Calculated properties

Calculations on pentaniobium trisilicide (100) [I4/mcm] deposited on ZnO₂H₂(101) [P2₁2₁2₁] with r2SCAN+rVV10 (remark: this method failed a lab check: work of separation) yield a work of separation of 1.84 J/m².
With r2SCAN+rVV10, we obtain for Bi₃Se₄(0001) [R3̄m] deposited on tantalum(110) [Im3̄m] a work of separation of 3.33 J/m², a shortest distance across of 2.49 Å and a contact potential of -0.636 eV.
With r2SCAN+rVV10, we obtain for P21/m TiS3(001) on Ia-3 Sc2O3(110) a work of separation of 0.533 J/m², a shortest distance across of 2.80 Å and an interface dipole of -0.121 eV.
With r2SCAN+rVV10, we obtain for cesium oxide (0001) [R3̄m] deposited on scandium niobate (010) [P2/c] a work of separation of 0.368 J/m², a shortest distance across of 3.24 Å and an interface dipole of -1.63 eV.
With r2SCAN+rVV10, we obtain for lead titanate (100) [P4mm] deposited on zinc sulfide (101̄0) [P6₃mc] [4H polytype] a work of separation of 0.834 J/m², a shortest distance across of 1.99 Å and an interface dipole of -1.10 eV.
Calculations on strontium(0001) [P6₃/mmc] deposited on titanium carbide (100) [Fm3̄m] with r2SCAN+rVV10 yield a work of separation of 1.52 J/m², a shortest distance across of 2.67 Å and a contact potential of -1.79 eV.
With r2SCAN+rVV10, we obtain for titanium(0001) [P6₃/mmc] deposited on barium disilicate (100) [Pnma] (remark: this method failed a lab check: work of separation) a work of separation of 0.728 J/m².
With r2SCAN+rVV10, we obtain for aluminum antimonide (110) [F4̄3m] deposited on germanium dioxide (110) [P4₂/mnm] a work of separation of 1.50 J/m², a shortest distance across of 1.83 Å and an interface dipole of -0.987 eV.
Calculations on lead(110) [Fm3̄m] deposited on lanthanum zirconate (110) [Fd3̄m] with r2SCAN+rVV10 (remark: this method failed a lab check: work of separation) yield a work of separation of 0.413 J/m².
Calculations on the interface between tin(100) and Ta-terminated ε-Fe2N-structured ditantalum nitride (101̄1) with r2SCAN+rVV10 yield a work of separation of 3.20 J/m², a work of adhesion (at most twice the metal's surface energy) of 1.19 J/m², a contact angle of 0 degrees and a spacing of 1.67 Å.
Calculations on BaNb₄O₆(100) [P4/mmm] deposited on gold(100) [Fm3̄m], fit 2 with r2SCAN+rVV10 yield a work of separation of 2.63 J/m², a shortest distance across of 2.67 Å and a contact potential of -1.92 eV.
Calculations on indium monoselenide (0001) [P6₃/mmc] deposited on NaInSe₂(101̄1) [R3̄m], fit 2 with r2SCAN+rVV10 yield a work of separation of 0.225 J/m², a shortest distance across of 2.96 Å and an interface dipole of 0.221 eV.